Computed values

Calculations on the reaction HfCl* + F* + HCl(g) → HfCl2* + HF(g) at a top Hf atom (originally bonded to 6 F) on HfF4(-111) (1.78 nm² cell) with ωB97M-V//r2SCAN+rVV10 (remark: not checked against measurements) yield a reaction energy ΔE for taking up the ligand of 0.21 eV.
With r2SCAN+rVV10, we obtain for the reaction Al* + F* + H2O(g) → Al(OH)* + HF(g) at a top Al atom (originally bonded to 6 F) on α-AlF3(01-12) at its sixfold site (1.92 nm² cell) (remark: not checked against measurements) a reaction energy ΔE for taking up the ligand of 0.09 eV.
With RPBE//r2SCAN+rVV10, we obtain for the reaction Zr* + CH3CN(g) → Zr(CH3CN)* at the added Zr atom (originally bonded to 6 F) on β-ZrF4(100) plus one ZrF4 formula unit (1.54 nm² supercell) (remark: not checked against measurements) a reaction energy ΔE for taking up the ligand of -1.00 eV.
Calculations on the reaction Hf(THF)* + THF(g) → Hf(THF)2* at a top Hf atom (originally bonded to 6 F; already out on the surface, 6.3 Å from its lattice site) on fluorinated (-111) surface of monoclinic HfO2 with 18.3 F atoms per nm² (rebuilt surface structure, A_cell = 1.31 nm²) with RPBE//r2SCAN+rVV10 (remark: not checked against measurements; a state may be metastable; the surface has many rebuilt forms, and lower ones may exist; the surface is metastable, as it has a lower form) yield a reaction energy ΔE for taking up the ligand of -0.48 eV.